Calculated properties

r2SCAN on HSE06 geometries predicts that an iridium atom occupying an aluminum lattice site (Ir$_\text{Al}$) in α-Al$_{2}$O$_{3}$ (charge +3, spin 3/2, about C3 symmetry, nucleus: Ir with 6 O at 1.87 to 1.94 Å, part of the defect and with the most spin) has a ∫(ρ↑ − ρ↓) dV over the atom's Voronoi cell of 1.442 electrons.
HSE06 gives interstitial C in a TiN(001)/a-HfO$_{2}$/TiN(001) stack (8.6×10¹³ cm⁻² in the outer plane of the electrode at interface 1) (remark: one site in one model; not checked against measurements) a formation energy at the electrode's Fermi level (against graphite) of 1.80 eV.
r2SCAN gives an O atom (bonded to 3 In; 3.01 Å from the defect) at an O vacancy (charge +2; the missing O was bonded to 3 In; nearest metals In at 2.2 Å, In at 2.4 Å, In at 2.6 Å, In at 3.0 Å and In at 3.4 Å) in amorphous-phase In$_{2}$O$_{3}$ (remark: not checked against measurements; a learned potential made the glass; without the cell's charged background, about 0.2 eV higher per unit of positive charge; with the core hole its sign may differ) a ΔE$_{B}$(O 1s, initial state) with respect to the pristine-film O average of 0.22 eV and an initial-state ΔBE(O 1s) vs. the same atom without the defect of 0.29 eV.
rev-vdW-DF2 predicts that the band of the bend of OH bonded to Si (mixed with the bend of OH bonded to Ga; the lower in wavenumber of 2 such; 2 modes per cell) at the reacting site before the step Ga-O-H* + HfCl4 → Ga-O-HfCl3* + HCl (earlier: GaMe3 binds at O-H and loses Me as CH4, then H2O replaces the grafted group's Me with OH, releasing CH4 (twice)) on α-cristobalite SiO2(101) with 4.9 single silanols per nm² (1.6 nm² cell) (remark: such values missed their lab check in r2SCAN+rVV10) has an intensity-weighted harmonic frequency ΣI_iω_i/ΣI_i of 853 cm-1.
r2SCAN predicts that the substitutional-interstitial Ti-O pair (Ti on the Co site) in Co [Fm$\bar{3}$m] (N = 108 sites, r = 3.08 Å, 3 common host neighbours, CN(O) = 6 Co, moments aligned antiparallel) has a shortest O-Co interatomic distance of 1.92 angstrom.
DD-r2SCAN gives an arsenic–bismuth defect pair (As$_\text{Ge}$–Bi$_\text{Ge}$) in diamond-cubic Ge (global-minimum configuration found for each charge state) a lowest eigenvalue of the elastic dipole tensor in charge state 0 (positive for lattice expansion) of 6.4 eV, a second-largest principal component of the elastic dipole tensor for charge state 0 (positive if the defect expands the lattice) of 6.4 eV and a largest eigenvalue of the defect force-dipole tensor at charge 0 (positive when the defect expands the lattice) of 11.2 eV.
binary-encounter-Bethe (BEB) theory on G0W0 levels//ωB97X-D3(BJ) gives gaseous Ti(MeCp)Br3 (name: tribromo(methylcyclopentadienyl)titanium) (remark: not checked against measurements) a maximum total ionisation cross section by electron impact of 31.0 Å² and a peak position of the electron-impact ionization cross section of 66 eV.
RPBE//r2SCAN+rVV10 predicts that the ligand transfer F* + AlCl(CH3)2 → Cl* + AlF(CH3)2, which hands Cl to a top In atom (originally bonded to 6 F; already with 1 Cl in place of as many F) on InF$_{3}$ surface with (01$\bar{1}$2) orientation (1.17 nm² surface cell) (remark: r2SCAN+rVV10 missed its lab check on barriers; a barrierless path may exist; a higher saddle may lie on the way; a lower path may exist; other bonds change too; the barrier may be largely the molecule's release from another site) has an activation energy E$_{a}$, referenced to the adsorbed state of 1.89 eV, a TS energy relative to separated reactants of 0.71 eV and a reverse barrier from an intermediate of 2.07 eV.
RPBE//rev-vdW-DF2 predicts that SiH$_{2}$Cl$_{2}$ adsorbed on a CoSi$_{2}$(111) slab, Si-terminated and precovered with 4.0 Cp per nm² (surface cell area 1.49 nm²) (remark: the same calculation in rev-vdW-DF2 missed its lab check on clean surfaces; the layer has a lower arrangement that the search missed; the clean surface's cell may differ in width) has a coverage-induced change in adsorption energy from the clean surface (positive if weaker) of 0.04 eV.
RPBE//r2SCAN+rVV10 predicts that the etch step *TiF2 + *O + HF(g) + H2O(g) → *TiF2-F + *O-H + H2O(g), where F is shared with Ti (HF splitting its H-F bond over TiF2 and O, with H2O as the proton's relay) on fluorinated anatase TiO2(101), with 5.2 terminal F and 5.2 bridging F per nm² (1.16 nm² cell) (remark: not checked against measurements; a higher saddle may lie on the way; the saddle covers only a later part of the step) has an activation energy E$_{a}$, referenced to the adsorbed state of 1.17 eV, a TS energy relative to separated reactants of 1.19 eV and a max_(i<j) (E$_{j}$ − E$_{i}$) along the reaction path, including desorption of 1.29 eV.
DD-r2SCAN predicts that an arsenic atom occupying an oxygen lattice site (As$_\text{O}$) in monoclinic ZrO$_{2}$ (4-coordinate O site, mean O–Zr bond length 2.21 Å, spin-only moments 0 μB (charge +3) and 1 μB (charge +2), charge +2 in a higher-lying local minimum) (remark: it has rearranged away from the named sites; one charge is never the lowest (negative U); from an extrapolated curve; such barriers missed their lab check, and real ones can be far lower) has a classical electron capture barrier at charge +3 from the configuration coordinate diagram of 0.05 eV and a Marcus barrier height for electron trapping at the defect with charge +3 of 0.02 eV.
LAK on r2SCAN geometries predicts that an O atom (bonded to 3 In at 2.04 to 2.12 Å) in a-In-Zn-O (cation ratio In:Zn = 5:1) (pristine structure from quench run 5) (remark: such values missed their lab check; a learned potential made the glass; the sign means little, as η is near 1) has an electric quadrupole coupling constant C_Q of the O-17 nucleus of -4.36 MHz.
RPBE//r2SCAN+rVV10 gives the ligand transfer Cl* + Zn(CH3)2 → CH3* + ZnCl(CH3), which hands CH3 to a top Ni atom (originally bonded to 5 Cl) on NiCl$_{2}$ surface with (10$\bar{1}$4) orientation (1.44 nm² surface cell) (remark: not checked against measurements) an adsorption energy before reaction (negative if bound) of 0.28 eV and an overall reaction energy for the lowest-energy surface structure found, separated reactants to separated products of 0.73 eV.
r2SCAN+rVV10//rev-vdW-DF2 predicts that the reaction Rh(hfac)(CO)2* + O* → Rh(CF3C(O)CC(CF3)O)(CO)2* + OH* on Rh(100) (hfac: hexafluoroacetylacetonate) (remark: this method puts whole depositions too far uphill) has a ΔE$_{r}$ (each adsorbed species calculated separately) of 0.31 eV.
PBEsol ΔSCF on r2SCAN geometries gives an oxygen–zinc defect pair (O$_\text{As}$–Zn$_\text{Ga}$) in cubic GaAs (charge 0, atom: O with 3 Ga at 2.02 Å, part of the defect) (remark: such values missed their lab check; one k-point can split like atoms by about 0.3 eV; less sure, as charge may have moved towards the hole) an O 1s core-level binding energy shift relative to substitutional O on the As site in charge state +1 of -0.17 eV.
r2SCAN+rVV10//rev-vdW-DF2 predicts that the reaction Ni(CH2CHCH2)(Cp)* → Ni(CH2CHCH)(Cp)* + H* on Ni/Si-terminated NiSi(111) precovered with 4.3 I per nm² (1.16 nm² cell) (remark: the same calculation in rev-vdW-DF2 missed its lab check on clean surfaces' barriers; the layer rearranges into a higher form than its reference, and a lower one may exist; the clean surface was searched harder than the layer; it binds differently on the clean surface) has a difference in gas-referenced transition-state energy between the covered and clean surfaces (covered − clean) of 1.02 eV.
harmonic transition-state theory on RPBE//rev-vdW-DF2 gives the reaction Ir(CH2CHCH2)2* + O* → Ir(CH2CHCH2)(CH2CHCH)* + OH* on Ir(100) a log10 of the forward rate constant in site⁻¹ s⁻¹ at 200 °C and unit coverages of 5.0, a log10 of the forward rate constant in site⁻¹ s⁻¹ at 300 °C and unit coverages of 6.3, a log10 of the forward rate constant in site⁻¹ s⁻¹ at 400 °C and unit coverages of 7.3 and a log10 of the reverse reaction rate per site in s⁻¹ at unit coverages and 300 °C of 1.5.
r2SCAN+rVV10 predicts that the band of the symmetric C-H stretch of CH2 bonded to C and three Ru (one mode per cell) at the reacting site after the step ZnEt2 → ZnEt* + Et* on bare Ru(0001) (1.0 nm² cell) (remark: such values missed their lab check in r2SCAN+rVV10; the product may have lower forms) has a harmonic vibrational frequency of 2373 cm-1 and a ν̃_harm with H replaced by ²H of 1723 cm-1.
r2SCAN gives Ti-substituted Pca2₁ Hf$_{0.75}$Zr$_{0.25}$O$_{2}$, 6.25% of cation sites (σ = 0, one Hf$_{23}$Zr$_{7}$Ti$_{2}$O$_{64}$ SQS supercell, coherent polarization reversal with polar/spacer layer exchange) (remark: not checked against measurements) an E$_{reversed}$ − E$_{initial}$ (dopants fixed in place) of -1.5 meV per formula unit and a P$_{s}$ = ΔP/2 along the c axis of 50.9 μC/cm2.
r2SCAN-D4/SMD//B3LYP-D4 predicts that aqueous H$_{3}$PO$_{4}$ etching of the Hf–O bond of Hf(OH)$_{3}$-OTi(OH)$_{3}$ (cluster model of doped/mixed HfO$_{2}$) (microsolvated by 3 extra waters, 1 mol/L etchant, metal binds the entering ligand first) (remark: this method missed its lab check; includes the metal's uptake of water; the metal may hold too few waters; forms with a further bridge, which can be much lower, were left out) has a relative Gibbs energy of TS1 (Hf-O formation, 25 °C, separated reactants taken as zero) of -47.9 kJ mol⁻¹, a Gibbs free energy of the second transition state (H transfer) relative to the separated reactants at 25 °C of -72.9 kJ mol⁻¹, a ΔG of the second intermediate vs. separated reactants (bond intact, new ligand other than H2O on the metal, 25 °C) of -92.0 kJ mol⁻¹ and a G(TS3, Hf-O breaking) − ΣG(isolated reactants) at 25 °C of -37.1 kJ mol⁻¹.
LC-ωPBE-D3(BJ)/SMD//B3LYP-D4 predicts that the aqueous reaction H2O2 + Si(OH)2(OSiH3)2 → H2O + Si(OH)(OOH)(OSiH3)2 (undissociated molecules at 1 mol/L in pure water, no explicit solvent) (remark: checked against only a few measurements) has a G(products) − G(reactants) at 25 °C of 27.7 kJ mol⁻¹.
CCSD(T)//ωB97X-D3(BJ) gives the gas-phase reaction Al(CH$_{3}$)$_{2}$Cl + CH$_{3}$SH → Al(CH$_{3}$S)(CH$_{3}$)$_{2}$ + HCl a 298 K reaction enthalpy of 59.0 kJ mol⁻¹.
rev-vdW-DF2 predicts that the band of the antisymmetric C-H stretch of CH3 bonded to Si (the higher in wavenumber of 2 such; 2 modes per cell) at the reacting site after the step SiMe3(NMe2) → SiMe3* + NMe2* on clean Al(111) (cell area 1.1 nm²) (remark: the product may have lower forms) has an average length of the bonds undergoing the stretching vibration of 1.101 angstrom.
HSE06 predicts that O vacancy with added F near the amorphous Al$_{2}$O$_{3}$/amorphous In$_{3}$GaZn$_{2}$O$_{8}$ interface (at a depth of 6.7 Å in amorphous In$_{3}$GaZn$_{2}$O$_{8}$ from interface 2) (remark: one site in one model; the defect moves or rebonds away from this site; a lower structure may be missing; includes a wider rearrangement of the stack; its depth differs with its charge; not checked against measurements) has an energy required to remove the F atom to a free atom, with the Fermi level at the VBM of amorphous In$_{3}$GaZn$_{2}$O$_{8}$ of 1.82 eV, a dissociation energy for release of a free F atom, E$_{F}$ at midgap of a-In$_{3}$GaZn$_{2}$O$_{8}$ of 2.95 eV and a binding energy with respect to atomic F (positive = exothermic binding) at E$_{F}$ = E$_{C}$ of amorphous In$_{3}$GaZn$_{2}$O$_{8}$ of 4.08 eV.
r2SCAN gives migration of the palladium interstitial in cubic Y$_{2}$O$_{3}$ (path: the lowest for long-range travel, charge 0) (remark: a rival form or path lies close; not checked against measurements) a lowest principal component of the activation elastic dipole tensor, transition state minus the orientation average of the ground state (positive if the crystal expands) of -6.2 eV, an intermediate principal component of the activation elastic dipole, saddle point minus orientation-averaged ground state (positive if it expands the crystal) of -3.1 eV and a max. principal value of the migration dipole tensor, transition state minus orientational average of the ground state (> 0 for expansion) of -1.4 eV.
ωB97M-V/C-PCM//B3LYP-D4 gives Si–N bond cleavage by aqueous H$_{2}$PO$_{4}$⁻ in the silicon nitride cluster model Si(NHSiH$_{3}$)(NH$_{2}$)$_{2}$-NHSiH$_{3}$ (3 additional explicit H₂O, etchant at 1 mol L⁻¹, associative reaction path) (remark: this method missed its lab check; the change with temperature is unreliable; ωB97M-V's Si-N barriers are far below those from measured etch rates) a lg(k/s⁻¹) per bond from Eyring theory at 80 °C and c(etchant) = 1 mol/L of 4.0 and a lg(k/s⁻¹) per bond from Eyring theory at 160 °C and c(etchant) = 1 mol/L of 3.7.
r2SCAN gives diffusion of the interstitial C along the coincidence interface of Si-terminated CoSi2(111) with N-terminated WC-type TaN(0001) (lattices matched 7:12 by surface cells, in-plane rotation 10.9°, TaN lattice strained to fit by -2.2% and -2.2%) (remark: this method missed its lab check; an idealized interface; a lower structure may exist; the clean interface may be only metastable) an E$_{m}$ along [$\bar{1}$01] of 3.22 eV and an E$_{m}$ along [1$\bar{2}$1] of 3.22 eV.
ωB97M-V/C-PCM//B3LYP-D4 predicts that silicon–carbon bond scission by the HF$_{2}$⁻ ion in water for SiC or SiCO modeled as the cluster Si(OH)$_{3}$-CH$_{2}$SiH$_{3}$ (3 additional explicit H₂O, etchant at 1 mol L⁻¹, associative reaction path) (remark: this method missed its lab check) has a free energy of the pre-reaction complex with respect to the isolated reactants at 25 °C of 7.8 kJ mol⁻¹.
RPBE on r2SCAN+rVV10 geometries gives single Ta atom on suspended pristine single-layer 1H-WSe$_{2}$, 2% biaxial tension applied (remark: the same calculation in r2SCAN+rVV10 missed its lab check) a binding energy at the most stable site, relative to the free atom (positive = bound) of 3.41 eV.
r2SCAN + T-matrix and Boltzmann transport predicts that Zr on Al's site in AlSb [F-43m] (charge +1, no free-carrier scattering) (remark: this method missed its lab check on dopants that give free carriers; the defect's scattering is probably a little low) has a critical defect density n$_{c}$ for a 10% loss of lattice thermal conductivity (LTC) at 300 K of 2.9e+18 per cm³ and a critical defect density n$_{c}$ for a 50% loss of lattice thermal conductivity (LTC) at 300 K of 4.3e+19 per cm³.
ωB97X-D3(BJ) gives the transition state of the gas-phase protolysis WH2Cp2 + PH3 → WH2(PH2)Cp + CpH (step 1 of the 2-step singlet mechanism) an absolute value of the imaginary frequency of 332 cm-1, a W–H bond length (additional bond between the reactants) of 1.75 angstrom, a bond order (Mayer) of the additional W···H bonding interaction between the reactants of 0.54 and a Σq_Hirshfeld (atoms of reactant 1) of 0.10 e.
HSE06 on r2SCAN geometries predicts that an O atom (bonded to 3 Ga; 2.29 Å from the defect) at an O vacancy (charge +2; the missing O was bonded to 3 Ga; nearest metals Ga at 2.4 Å, Ga at 2.5 Å, Ga at 2.7 Å, Ga at 3.1 Å and Ga at 3.7 Å) in amorphous-phase Ga$_{2}$O$_{3}$ (remark: such values missed their lab check; a learned potential made the glass; includes a lasting rearrangement of the glass) has an electric quadrupole coupling constant C_Q of the O-17 nucleus of 5.67 MHz.